Calculated properties

At the DFT-HSE06 level, P_In defect near the interface between Al₂O₃ and In-terminated InP(001) (d = 0.9 Å from interface 1 on the InP side, upper InP (001) face with cation termination contacting Al₂O₃, 2×O + 2×P coordination) (remark: one site in one model; this method missed its lab check) shows an isotropic P-31 hyperfine coupling of the atom with the most spin (charge state -1) of 1177.2 MHz.